Calculated properties

PdNb2S6, sheet by DFT-LDA → near-Fermi-level density of states (DOS, window half-width ≈ 0.2 eV) 0.164 states/eV per atom
ordered Hf0.5Ti0.5Se2 (P-3m1), +1% [11-20] uniaxial strain by rev-vdW-DF2 → near-Fermi-level density of states (DOS, window half-width ≈ 0.2 eV) 0.214 states/eV per atom, energy difference ΔE with respect to the unstrained lattice 0.683 meV atom⁻¹, uniaxial stress (tension positive) 1.022 GPa
TiZrS4 (P-6m2) by rev-vdW-DF2 (remark: doubtful) → near-Fermi-level density of states (DOS, window half-width ≈ 0.2 eV) 0.297 states/eV per atom
zinc-blende GaBi (F-43m), -1.6% uniaxial strain along [001] by PBEsol+D3(BJ) (remark: doubtful: the k-mesh, or the interpolation on it, may be too coarse) → near-Fermi-level density of states (DOS, window half-width ≈ 0.2 eV) 0.085 states/eV per atom
Ag2HgSn (F-43m) by revPBE → near-Fermi-level density of states (DOS, window half-width ≈ 0.2 eV) 0.411 states/eV per atom, average Fermi velocity 10.23 10⁵ m/s
CoLuMnSi2 (I-4m2), same cell size and shape as PrCoMnSi2 by LAK → near-Fermi-level density of states (DOS, window half-width ≈ 0.2 eV) 0.418 states/eV per atom, spin polarization around the Fermi energy 34.55 %, largest local magnetic moment (spin contribution) 3.092 Bohr magnetons
NbP (Fm-3m) by r2SCAN meta-GGA → near-Fermi-level density of states (DOS, window half-width ≈ 0.2 eV) 0.685 states/eV per atom, average Fermi velocity 7.331 10⁵ m/s
ScVGe4 (F222) by rSCAN → near-Fermi-level density of states (DOS, window half-width ≈ 0.2 eV) 0.391 states/eV per atom